Calculated properties

| crystal | symmetry | system | method | remark | result |
|---|---|---|---|---|---|
| Fe3Pt6Ni2Ag | C2/m, monoclinic | ε_biax = +1.2% in the (010) plane | PBE | - | volume 15 Å³/atom |
| HfTaS2Te2 | - | 2D form | PBEsol | - | density of states within about 0.2 eV of the Fermi level 0.519 states/eV per atom |
| argutite (GeO2) | - | +2.25% [100]/[001] shear strain | PBEsol | - | mean distance to the nearest neighbour 1.874 Å; shortest distance from O to its first shell of neighbours 1.874 Å; longest distance from O to its first shell of neighbours 1.916 Å |
| zincblende SiGe | - | - | PBEsol | - | volume 21 Å³/atom |
| Ti2CO | R-3m, rhombohedral | ε_biax = -1% in the (11-20) plane | PBE | - | volume 10 Å³/atom |
| In2TeSe | - | 2D form, uniaxially strained in-plane by +2%, normal to a shortest lattice vector | SevenNet-l3i5 (machine-learned potential) | - | lowest optical phonon at the zone centre (negative if imaginary) 26.66 cm⁻¹ |
| MoSeTe | - | 2D form | LDA | doubtful | electron affinity 4.4 eV |
| Au2P3 | C2/m | +4.5% uniaxial strain along [001] | r²SCAN | - | computed band gap 0.0 eV |
| Ba3Zr2O7 | I4/mmm | - | PBE | - | energy of formation -3.2 eV/atom |
| delta′-LiAl3 | - | uniaxial strain ∥ [111]: +1.5%, transverse dimensions constant | PBEsol | - | density of states within about 0.2 eV of the Fermi level 0.319 states/eV per atom; mean Fermi velocity 11.87 10⁵ m/s; energy relative to the unstrained cell 1.197 meV/atom; uniaxial stress, positive in tension 1.696 GPa |
| Sn2HfTiO6 | I4mm, tetragonal | - | MS2 | doubtful: it includes the strain energy of another functional's geometry | energy of formation -2.5 eV/atom |
| H4MgZnO4 | C2/m, monoclinic | uniaxial strain ε = +0.75% along [010] | PBE+D3(BJ) | - | lowest optical phonon at the zone centre (negative if imaginary) 142.2 cm⁻¹ |